DFT results

We ran r²SCAN ΔSCF on the nearest metal to an H on metal at an O vacancy holding one H (charge +1) in amorphous 4:1:1 indium-gallium-zinc oxide (remark: not checked against measurements; a learned potential made the glass; without the cell's charged background, about 0.2 eV higher per unit of positive charge; some sites include a lasting rearrangement of the glass) and found that its In 3d binding energy minus its mean value in the defect-free film (averaged over 8 In sites) is 0.16 eV, its In 3d CLS (min. of 8 In sites, site BE minus average In BE in the defect-free film) is -0.09 eV, its In 3d chemical shift with respect to the average In 3d binding energy in the defect-free film, highest of 8 sites where that atom is indium is 0.49 eV, its In 3d XPS binding energy shift from the indium average of the defect-free film, mean of the 5 sites coordinated to 4 O and 1 H is 0.15 eV and its In 3d XPS binding energy shift from the indium average of the defect-free film, mean of the 3 sites coordinated to 5 O and 1 H is 0.18 eV.
When an In atom (neighbours O at 2.12, 2.12, 2.14, 2.16, 2.29 and 2.36 Å; nearest metal Ga at 3.05 Å; 3.98 Å from the defect) at an O vacancy (charge +2; the missing O was bonded to 2 In and 2 Ga; nearest metals In at 2.2 Å, Ga at 2.4 Å, In at 2.5 Å, Ga at 2.6 Å and Ga at 3.4 Å) in a-InGaO (In:Ga = 3:1) is calculated with LAK ΔSCF on r²SCAN geometries (remark: not checked against measurements; a learned potential made the glass; includes a lasting rearrangement of the glass; without the cell's charged background, about 0.2 eV higher per unit of positive charge), the EB(In 3d) − ⟨EB(In 3d, defect-free film)⟩ is -0.06 eV.
When an In atom (with a share of the trapped electrons; neighbours O at 2.11, 2.16, 2.25, 2.34 and 2.62 Å; nearest metal In at 2.98 Å; 2.4 Å from the defect) at an O vacancy (charge 0; the missing O was bonded to 4 In; nearest metals In at 2.0 Å, In at 2.1 Å, In at 2.3 Å, In at 2.4 Å and In at 3.5 Å) in amorphous In-Zn oxide (In:Zn = 5:1) is calculated with HSE06 ΔSCF on r²SCAN geometries (remark: not checked against measurements; a learned potential made the glass; it may ionize in a larger cell), the EB(In 3d) − ⟨EB(In 3d, defect-free film)⟩ is -0.60 eV.
We ran r²SCAN ΔSCF on an In atom (with a share of the trapped electrons; neighbours O at 2.15, 2.26 and 2.30 Å; nearest metal In at 2.97 Å; 2.27 Å from the defect) at an O vacancy holding one H (charge -1; as H on metal; the missing O was bonded to 2 In and 2 Zn; nearest metals Zn at 2.1 Å, In at 2.2 Å, In at 2.3 Å, Zn at 2.3 Å and Ga at 3.4 Å) in InGaZnO4 (amorphous, low density, 5.24 g/cm³) (remark: not checked against measurements; a learned potential made the glass; it may ionize in a larger cell; metals trap two of the electrons, and in HSE06 such forms are almost never as stable as charge +1; without the cell's charged background, about 0.2 eV higher per unit of positive charge) and found that its EB(In 3d) − ⟨EB(In 3d, defect-free film)⟩ is -0.26 eV.
When an In atom (with a share of the trapped electrons; neighbours O at 2.12, 2.16, 2.20 and 2.24 Å; nearest metal In at 2.87 Å; 2.98 Å from the defect) at interstitial H (charge -1; as a hydroxyl; nearest metals In at 2.7 Å, In at 2.7 Å, Ga at 2.9 Å, In at 3.0 Å and In at 3.0 Å) in amorphous In-Ga oxide (In:Ga = 1:1) is calculated with LAK ΔSCF on r²SCAN geometries (remark: not checked against measurements; a learned potential made the glass; metals trap two of the electrons, and in HSE06 such forms are almost never as stable as charge +1; without the cell's charged background, about 0.2 eV higher per unit of positive charge), the EB(In 3d) − ⟨EB(In 3d, defect-free film)⟩ is -0.55 eV.
We ran HSE06 ΔSCF on r²SCAN geometries on an In atom (neighbours O at 2.12, 2.23, 2.25, 2.25 and 2.32 Å; H at 1.78 Å; nearest metal Zn at 3.06 Å; 1.78 Å from the defect) at interstitial H (charge -1; as H on metal; nearest metals In at 1.8 Å, In at 2.0 Å, In at 2.8 Å, In at 3.0 Å and In at 3.4 Å) in amorphous In-Ga-Zn oxide (In:Ga:Zn = 3:1:2) (remark: not checked against measurements; a learned potential made the glass; usually not the lowest form at this charge; includes a lasting rearrangement of the glass; without the cell's charged background, about 0.2 eV higher per unit of positive charge) and found that its EB(In 3d) − ⟨EB(In 3d, defect-free film)⟩ is -0.17 eV.
When an In atom (neighbours O at 2.13, 2.15, 2.18, 2.18 and 2.36 Å; H at 1.94 Å; nearest metal In at 3.28 Å; 1.94 Å from the defect) at an O vacancy holding one H (charge +1; as H on metal; the missing O was bonded to 4 In; nearest metals In at 2.0 Å, In at 2.1 Å, In at 2.4 Å, In at 2.4 Å and In at 3.7 Å) in amorphous In2O3 is calculated with r²SCAN ΔSCF (remark: not checked against measurements; a learned potential made the glass; without the cell's charged background, about 0.2 eV higher per unit of positive charge), the EB(In 3d) − ⟨EB(In 3d, defect-free film)⟩ is 0.15 eV.
When an In atom (with a share of the trapped electrons; neighbours O at 2.19, 2.21, 2.35 and 2.39 Å; nearest metal Ga at 2.83 Å; 3.14 Å from the defect) at interstitial H (charge -1; as a hydroxyl; nearest metals Ga at 2.5 Å, Ga at 2.6 Å, Ga at 2.6 Å, In at 2.9 Å and In at 2.9 Å) in amorphous In-Ga-Zn oxide (In:Ga:Zn = 2:3:1) is calculated with r²SCAN ΔSCF (remark: not checked against measurements; a learned potential made the glass; it may ionize in a larger cell; metals trap two of the electrons, and in HSE06 such forms are almost never as stable as charge +1; without the cell's charged background, about 0.2 eV higher per unit of positive charge), the EB(In 3d) − ⟨EB(In 3d, defect-free film)⟩ is -0.63 eV.
When an In atom (with a share of the trapped electrons; neighbours O at 2.21, 2.21, 2.26, 2.30 and 2.37 Å; nearest metal In at 3.22 Å; 1.79 Å from the defect) at an O vacancy (charge 0; the missing O was bonded to 3 In; nearest metals In at 1.7 Å, In at 1.8 Å, In at 2.8 Å, In at 3.3 Å and In at 3.7 Å) in a-InZnO (In:Zn = 2:1) is calculated with HSE06 ΔSCF on r²SCAN geometries (remark: not checked against measurements; a learned potential made the glass), the EB(In 3d) − ⟨EB(In 3d, defect-free film)⟩ is 0.02 eV.
When an In atom (neighbours O at 2.08, 2.13, 2.18, 2.26, 2.28 and 2.44 Å; nearest metal In at 3.17 Å; 1.74 Å from the defect) at an O vacancy (charge +2; the missing O was bonded to 4 In; nearest metals In at 1.7 Å, In at 2.1 Å, In at 2.3 Å, In at 2.5 Å and Zn at 3.2 Å) in amorphous In-Ga-Zn oxide (In:Ga:Zn = 5:1:6) is calculated with LAK ΔSCF on r²SCAN geometries (remark: not checked against measurements; a learned potential made the glass; includes a lasting rearrangement of the glass; without the cell's charged background, about 0.2 eV higher per unit of positive charge), the EB(In 3d) − ⟨EB(In 3d, defect-free film)⟩ is 0.22 eV.
When an In atom (with a share of the trapped electrons; neighbours O at 2.21, 2.24, 2.30, 2.47 and 2.63 Å; nearest metal Zn at 2.73 Å; 3.31 Å from the defect) at interstitial H (charge -1; as a hydroxyl; nearest metals Ga at 2.3 Å, Ga at 2.8 Å, In at 2.9 Å, Zn at 2.9 Å and In at 3.3 Å) in amorphous 2:2:1 indium-gallium-zinc oxide is calculated with HSE06 ΔSCF on r²SCAN geometries (remark: not checked against measurements; a learned potential made the glass; metals trap two of the electrons, and in HSE06 such forms are almost never as stable as charge +1; includes a lasting rearrangement of the glass; without the cell's charged background, about 0.2 eV higher per unit of positive charge), the EB(In 3d) − ⟨EB(In 3d, defect-free film)⟩ is -0.76 eV.
When an In atom (bonded to 5 O at 2.19 to 2.35 Å and 1 Ga at 2.96 Å; 1.9 Å from the defect's centre; 4.7 Å into the amorphous InGaZnO4 from the interface) at an O vacancy (charge 0; 6.5 Å into the amorphous InGaZnO4 from the interface) in a stack of amorphous HfO2/amorphous InGaZnO4 heterostructure is calculated with HSE06 ΔSCF (remark: atoms' shifts narrowly missed their lab check; one small model of the interface), the In 3d CLS vs. the same atom with the defect absent is 0.05 eV.